Computed values

According to PBEsol, Fe8Co2InSn [I4/mmm] has an elastic constant C13 of 143.7 GPa, an elastic constant C33 of 219.3 GPa, an elastic constant C44 of 107.3 GPa, a largest spin moment on one atom of 2.594 μB, a Poisson's ratio (Hill average) of 0.302 and a longitudinal speed of sound in a polycrystal of 5.448 km/s.

According to r2SCAN, BaTa2As2O11 [R-3m] (-2.4% equibiaxial strain in (11-20)) has an energy relative to the unstrained cell of 8.719 meV/atom and a mean in-plane stress, positive in tension of -3.852 GPa.

According to r2SCAN, Cs4AgI3 [Cmmm] (under 2 GPa) has a mean electronic relative permittivity of 3.290 and a long-wavelength refractive index (mean over directions) of 1.814.

According to vdW-DF3-opt1, In2NAs [R3m] has a density of states within about 0.2 eV of the Fermi level of 0.189 states/eV per atom and a mean Fermi velocity of 4.054 10⁵ m/s.

At the r²SCAN+D3(BJ) level, MoWS2Se2 [Cm] shows a volume of 19 Å³ per atom.

According to r2SCAN, B2 NiMn (ε = +1.6% along [110], all other strain components zero) (remark: without LO-TO splitting) has a highest zone-center phonon of 262 cm⁻¹.

At the r2SCAN level, Zr3N4 [Fd-3m] shows a highest zone-centre vibration of the computed cell of 785.0 cm⁻¹.

At the PET-OMat-S (machine-learned potential) level, LaNiGe [I41md] shows a volume of 21 Å³ per atom.

According to HSE06, ScAuO2 [P63/mmc] has a formation energy of -2.3 eV per atom.

According to PET-OMat-S (machine-learned potential), AgBi3S6 [P-1] (uniaxially strained by +0.8% along [010]) (remark: without LO-TO splitting) has a highest zone-center phonon of 303 cm⁻¹.

At the PBEsol level, Cd3Mg3Se5Te [P3m1] shows a volume of 28 Å³ per atom.

According to r²SCAN+rVV10, BaPbBr4 [P-1] has a volume of 38 Å³ per atom.

According to PBEsol+DMFT, BaRhSiO6 [P312] has a largest lasting moment of a d shell in the paramagnet of 0.733 μB, a largest instantaneous moment of a d shell of 1.666 μB and a mass enhancement of the quasiparticles of 1.466.

According to PET-OMAD-S (machine-learned potential), AgAlSiSe4 [I-4] (+2% uniaxial strain along [001]) has an energy relative to the unstrained cell of 1.050 meV/atom and a uniaxial stress, positive in tension of 0.734 GPa.

According to optB86b-vdW, Pd2Te [P63/mmc] has a calculated band gap of 0.0 eV.

At the HSE06 level, WTaSi2C4 [P3m1] shows a formation energy of 0.1 eV per atom.